Task: estimate the PBE0-D3(BJ)/SMD//B3LYP-D4 result for Sn–O bond cleavage in the tin silicate cluster model SnF₃–OSi(OH)₃ by HF with H₃O⁺ in aqueous solution (3 extra explicit H2O, [etchant] = 1 M (pre-associated), not the lowest path found, metal first coordinates the incoming group) (remark: this method missed its lab check; the metal has fewer neighbors than in many solids, so may react far more easily than its film; the metal may hold too few waters; ωB97M-V's barriers on metals are below measured ones; forms with a further bridge, which can be much lower, were left out).
Answer: maximum Gibbs energy rise from the reactants or any minimum to a later transition state at 25 °C 52.0 kJ mol⁻¹

Task: estimate the r2SCAN-D4/SMD//B3LYP-D4 result for the aqueous cleavage of the In-N bond of In(NH2)2(NH3)-NHIn(NH2)2(NH3) (a cluster model of InN) by HCl (3 further explicit waters, etchant at 1 mol/L, its parts already together, a path on which the metal first binds the new group) (remark: this method missed its lab check; the metal has fewer neighbors than in many solids, so may react far more easily than its film; the metal may hold too few waters; ωB97M-V's barriers on metals are below measured ones; forms with a further bridge, which can be much lower, were left out).
Answer: maximum Gibbs energy rise from the reactants or any minimum to a later transition state at 25 °C 60.1 kJ mol⁻¹ and log10(k_Eyring/s⁻¹) per bond at 25 °C with 1 mol/L pre-associated etchant 2.3

Q: What does DLPNO-CCSD(T)/CBS//B3LYP-D4 plus ωB97M-V/SMD solvation give for peracetic acid oxidation of the Si–H bond of the Si model cluster SiH₂(SiH₃)–H in aqueous solution (pathway other than the lowest located, oxidation via two or more elementary steps, 3 additional waters treated explicitly, 1 molar etchant) (remark: this method missed its lab check)?
A: The maximum Gibbs energy rise from the reactants or any minimum to a later transition state at 25 °C is 145.8 kJ mol⁻¹.

Task: estimate the PBE0-D3(BJ)/SMD//B3LYP-D4 result for aqueous-phase scission of the aluminum–oxygen bond in Al(OH)F(H₂O)-OAl(OH)₂(H₂O) (a molecular model for Al₂O₃) by H₂O₂ (whose oxygen–oxygen bond stays intact) (with 3 extra explicit water molecules and 1 M etchant, route where the new group first attaches to the metal) (remark: this method missed its lab check; the metal has fewer neighbors than in many solids, so may react far more easily than its film; the metal may hold too few waters; ωB97M-V's barriers on metals are below measured ones; forms with a further bridge, which can be much lower, were left out).
Answer: maximum Gibbs energy rise from the reactants or any minimum to a later transition state at 25 °C 45.0 kJ mol⁻¹ and log10 of the Eyring rate constant per bond (s⁻¹) at 25 °C and 1 M etchant 4.9

Q: What does LC-ωPBE-D3(BJ)/SMD//B3LYP-D4 give for the aqueous cleavage of the Sn-O bond of Sn(OH)3-OSn(OH)3 (a cluster model of SnO2) by HF (6 further explicit waters, etchant at 1 mol/L, an alternative to the lowest path found, a path on which the metal first binds the new group) (remark: this method missed its lab check; the metal has fewer neighbors than in many solids, so may react far more easily than its film; the metal may hold too few waters; ωB97M-V's barriers on metals are below measured ones; forms with a further bridge, which can be much lower, were left out)?
A: The maximum Gibbs energy rise from the reactants or any minimum to a later transition state at 25 °C is 59.4 kJ mol⁻¹.

Task: estimate the LC-ωPBE-D3(BJ)/SMD//B3LYP-D4 result for the cleavage of the Mo–O bond by aqueous F⁻ in the MoO₂(OH)-OMoO₂OH cluster model of MoO₃ (without additional explicit water molecules, etchant 1 mol L⁻¹, route in which the metal binds the incoming group first) (remark: this method missed its lab check; the vibrations don't confirm a saddle; the metal has fewer neighbors than in many solids, so may react far more easily than its film; the metal may hold too few waters; with so few waters the barrier may be far off; ωB97M-V's barriers on metals are below measured ones; forms with a further bridge, which can be much lower, were left out).
Answer: maximum Gibbs energy rise from the reactants or any minimum to a later transition state at 25 °C 21.3 kJ mol⁻¹ and log10 of the Eyring rate constant per bond (s⁻¹) at 25 °C and 1 M etchant 9.1

Task: estimate the r2SCAN-D4/SMD//B3LYP-D4 result for the H₃O⁺-assisted cleavage of the Si–N bond of Si(NHSiH₃)(OH)₂-NHSiH₃ (a Si3N4 model cluster) by HF in water (reactants plus 3 explicit H2O, preformed etchant complex conc. 1 M, associative mechanism, alt. to lowest path found) (remark: this method missed its lab check; rough, as a constrained structure stands in for a saddle; ωB97M-V's Si-N barriers are far below those from measured etch rates).
Answer: maximum Gibbs energy rise from the reactants or any minimum to a later transition state at 25 °C 31.4 kJ mol⁻¹

Task: estimate the ωB97M-V/C-PCM//B3LYP-D4 result for Si-N bond cleavage in Si(NHSiH₃)F₂-NHSiH₃ (silicon nitride cluster model) by HO₂⁻ in water, O-O bond of HO₂⁻ retained (microsolvated by 3 extra waters, 1 mol/L etchant, associative route) (remark: this method missed its lab check; ωB97M-V's Si-N barriers are far below those from measured etch rates).
Answer: maximum Gibbs energy rise from the reactants or any minimum to a later transition state at 25 °C 51.2 kJ mol⁻¹ and log10 of the Eyring rate constant per bond (s⁻¹) at 25 °C and 1 M etchant 3.8

Task: estimate the ωB97M-V/C-PCM//B3LYP-D4 result for the aqueous cleavage of the Ge-O bond of Ge(GeH3)(OH)2-OGeH3 (a cluster model of germanium's native oxide) by H2O2 (keeping its O-O bond) (3 further explicit waters, etchant at 1 mol/L, an alternative to the lowest path found, associative path) (remark: this method missed its lab check).
Answer: maximum Gibbs energy rise from the reactants or any minimum to a later transition state at 25 °C 88.8 kJ mol⁻¹

Q: What does PBE0-D3(BJ)/SMD//B3LYP-D4 give for the aqueous oxidation of the Si-B bond of Si(OH)3-BH3⁻ (a cluster model of boron-doped silicon) by HO2⁻ (pathway other than the lowest located, oxidation via two or more elementary steps, 3 additional waters treated explicitly, 1 molar etchant) (remark: this method missed its lab check; continuum solvation is poor at so high a charge)?
A: The maximum Gibbs energy rise from the reactants or any minimum to a later transition state at 25 °C is 83.8 kJ mol⁻¹.

Task: estimate the r2SCAN-D4/SMD//B3LYP-D4 result for the HF-assisted oxidation by H₂O₂ in water of the Si-Ge bond in a SiH(GeH₃)₂-GeH₃ cluster representing SiGe (3 further explicit H2O molecules, [etchant] 1 M, preassociated, alternative path, one-step oxidation pathway) (remark: this method missed its lab check; ωB97M-V's barriers for Ge and SiGe are far above those from measured etch rates).
Answer: maximum Gibbs energy rise from the reactants or any minimum to a later transition state at 25 °C 87.3 kJ mol⁻¹

Task: estimate the LC-ωPBE-D3(BJ)/SMD//B3LYP-D4 result for the aqueous cleavage of the Si-H bond of SiH2(CH3)-H (a cluster model of hydrogen-rich SiC or SiCO) by water (+3 explicit H2O, pure H2O, direct, no adduct) (remark: this method missed its lab check).
Answer: maximum Gibbs energy rise from the reactants or any minimum to a later transition state at 25 °C 135.6 kJ mol⁻¹ and log₁₀(k_TST/s⁻¹) per bond (pure H₂O, 25 °C) -11.0

Q: What does PBE0-D3(BJ)/SMD//B3LYP-D4 give for the aqueous cleavage of the Si-O bond of Si(OH)3-OB(OH)3⁻ (a cluster model of borosilicate glass) by HO2⁻ (keeping its O-O bond) (microsolvated by 3 extra waters, 1 mol/L etchant, associative route) (remark: this method missed its lab check; continuum solvation is poor at so high a charge)?
A: The maximum Gibbs energy rise from the reactants or any minimum to a later transition state at 25 °C is 66.4 kJ mol⁻¹ and the log10 of the Eyring rate constant per bond (s⁻¹) at 25 °C and 1 M etchant is 1.2.

Task: estimate the PBE0-D3(BJ)/SMD//B3LYP-D4 result for H₃PO₄-induced splitting of Hf(OH)₂F-OHf(OH)₃ (HfO₂ model cluster) at its Hf–O bond under aqueous conditions (with 3 extra explicit water molecules and 1 M etchant, route where the new group first attaches to the metal) (remark: this method missed its lab check; the metal has fewer neighbors than in many solids, so may react far more easily than its film; the metal may hold too few waters; ωB97M-V's barriers on metals are below measured ones; forms with a further bridge, which can be much lower, were left out).
Answer: maximum Gibbs energy rise from the reactants or any minimum to a later transition state at 25 °C 43.8 kJ mol⁻¹ and log10 of the Eyring rate constant per bond (s⁻¹) at 25 °C and 1 M etchant 5.1

Task: estimate the ωB97M-V/SMD//B3LYP-D4 result for the silicon nitride wet-etch step in which water, aided by H₃PO₄, cleaves the Si-N bond of the model cluster Si(NHSiH₃)₂(NH₂)-NH₂ in aqueous solution (microsolvated by 3 extra waters, 1 mol/L etchant, associative route) (remark: this method missed its lab check; another of the molecules may react from a side branch more easily; ωB97M-V's Si-N barriers are far below those from measured etch rates).
Answer: maximum Gibbs energy rise from the reactants or any minimum to a later transition state at 25 °C 50.9 kJ mol⁻¹ and log10 of the Eyring rate constant per bond (s⁻¹) at 25 °C and 1 M etchant 3.9

Q: What does DLPNO-CCSD(T)/CBS//B3LYP-D4 plus ωB97M-V/SMD solvation give for the aqueous cleavage of the Si-N bond of SiF3-NHCH3 (a cluster model of SiCN) by HF (3 further explicit waters, etchant at 1 mol/L, associative path) (remark: this method missed its lab check; ωB97M-V's Si-N barriers are far below those from measured etch rates)?
A: The maximum Gibbs energy rise from the reactants or any minimum to a later transition state at 25 °C is 83.7 kJ mol⁻¹ and the log10 of the Eyring rate constant per bond (s⁻¹) at 25 °C and 1 M etchant is -1.9.

Q: What does LC-ωPBE-D3(BJ)/SMD//B3LYP-D4 give for aqueous-phase scission of the germanium–oxygen bond in Ge(OH)₃-OGe(OH)₃ (a molecular model for GeO₂) by the HF₂⁻ ion (1 extra explicit H2O, etchant concentration 1 mol/L, stepwise via adduct) (remark: this method missed its lab check; with so few waters the barrier may be far off)?
A: The maximum Gibbs energy rise from the reactants or any minimum to a later transition state at 25 °C is 27.6 kJ mol⁻¹ and the log10 of the Eyring rate constant per bond (s⁻¹) at 25 °C and 1 M etchant is 7.9.

Task: estimate the LC-ωPBE-D3(BJ)/SMD//B3LYP-D4 result for aqueous-phase scission of the molybdenum–oxygen bond in MoO₂(OH)-OMoO₂OH (a molecular model for MoO₃) by the HF₂⁻ ion (with 2 extra explicit water molecules and 1 M etchant, route where the new group first attaches to the metal) (remark: this method missed its lab check; the metal has fewer neighbors than in many solids, so may react far more easily than its film; the metal may hold too few waters; ωB97M-V's barriers on metals are below measured ones; forms with a further bridge, which can be much lower, were left out).
Answer: maximum Gibbs energy rise from the reactants or any minimum to a later transition state at 25 °C 22.9 kJ mol⁻¹ and log10 of the Eyring rate constant per bond (s⁻¹) at 25 °C and 1 M etchant 8.8

Q: What does LC-ωPBE-D3(BJ)/SMD//B3LYP-D4 give for the aqueous cleavage of the Si-Si bond of SiH(OSiH3)2-SiH3 (a cluster model of silicon's native oxide) by NH2O⁻ (3 further explicit waters, etchant at 1 mol/L, associative path) (remark: this method missed its lab check)?
A: The maximum Gibbs energy rise from the reactants or any minimum to a later transition state at 25 °C is 43.5 kJ mol⁻¹ and the log10 of the Eyring rate constant per bond (s⁻¹) at 25 °C and 1 M etchant is 5.2.

Task: estimate the PBE0-D3(BJ)/SMD//B3LYP-D4 result for HO₂⁻ oxidation of the Si-Si bond in SiH₃-SiH₃, a cluster model of silicon, in water (6 extra explicit H2O, [etchant] = 1 M, multistep oxidation pathway) (remark: this method missed its lab check).
Answer: maximum Gibbs energy rise from the reactants or any minimum to a later transition state at 25 °C 57.4 kJ mol⁻¹ and log10 of the Eyring rate constant per bond (s⁻¹) at 25 °C and 1 M etchant 2.7

Task: estimate the ωB97M-V/SMD//B3LYP-D4 result for aqueous-phase Si–Cl cleavage through HF attack on a Si(SiH₃)₃–Cl cluster representing silicon after halogen etching (microsolvated by 4 extra waters, 1 mol/L etchant, associative route) (remark: this method missed its lab check).
Answer: maximum Gibbs energy rise from the reactants or any minimum to a later transition state at 25 °C 34.2 kJ mol⁻¹, log10 of the Eyring rate constant per bond (s⁻¹) at 25 °C and 1 M etchant 6.8 and log_10 of the second-order transition-state theory rate constant per bond in M⁻¹ s⁻¹ (25 °C, dilute limit) 6.8

Task: estimate the ωB97M-V/C-PCM//B3LYP-D4 result for the aqueous-phase oxidation of SiF₃-SnH₃ (a cluster representing SiGeSn) at the Si-Sn bond by the HO₂⁻ ion (3 extra explicit H2O, [etchant] = 1 M, multistep oxidation pathway) (remark: this method missed its lab check).
Answer: Δ‡G at 25 °C (greatest increase from the reactants or any preceding local minimum, counting those off the path) 43.5 kJ mol⁻¹ and log10 of the Eyring rate constant per bond (s⁻¹) at 25 °C and 1 M etchant 5.2

Q: What does r2SCAN-D4/SMD//B3LYP-D4 give for the aqueous oxidation of the Si-H bond of Si-H on the dimer of a nine-atom cage cut from Si(100) and capped with H (a cluster model of silicon) by H2O2 with HF (3 further explicit waters, etchant at 1 mol/L, its parts already together, one-step oxidation) (remark: this method missed its lab check)?
A: The maximum Gibbs energy rise from the reactants or any minimum to a later transition state at 25 °C is 97.2 kJ mol⁻¹ and the log10(k_Eyring/s⁻¹) per bond at 25 °C with 1 mol/L pre-associated etchant is -4.2.

Task: estimate the ωB97M-V/SMD//B3LYP-D4 result for the aqueous cleavage of the Si-N bond of Si(OH)3-NHSiH3 (a cluster model of silicon nitride) by F⁻ (2 further explicit waters, etchant at 1 mol/L, associative path) (remark: this method missed its lab check; ωB97M-V's Si-N barriers are far below those from measured etch rates).
Answer: maximum Gibbs energy rise from the reactants or any minimum to a later transition state at 25 °C 50.6 kJ mol⁻¹, log10 of the Eyring rate constant per bond (s⁻¹) at 25 °C and 1 M etchant 3.9 and log_10 of the second-order transition-state theory rate constant per bond in M⁻¹ s⁻¹ (25 °C, dilute limit) 4.0